bare Si(100), with buckled dimers (p(2×2)), Ti atom (in C6H18N3Ti; bonded to 3 N, and to Si of the surface) of the adsorbed product of the step Ti(NMe2)4 → Ti(NMe2)3* + NMe2*, coverage 0.85 per nm²; r2SCAN ΔSCF on r2SCAN+rVV10 geometries (remark: not checked against measurements; the product may have lower forms; less sure for a transition metal in a compound); initial-state part of the Ti 2p3/2 shift (relative to Ti bonded to 4 N in gaseous Ti(NMe2)4): 2.34 eV
bare rutile TiO2(110), surface Ti atom (bonded to 5 O, and to Cl of the adsorbate; 0.9 Å below the adsorbate-free surface's top heavy atom) beside reacted MoO2Cl2 (split into ClMoO2 (on O and Ti) and Cl (on Ti)), coverage 0.87 per nm²; r2SCAN ΔSCF on r2SCAN+rVV10 geometries (remark: its lab check passed, but had no case like this; other products may be lower; less sure for a transition metal in a compound); initial-state contribution to the Ti 2p3/2 core-level shift relative to the substrate peak: 0.13 eV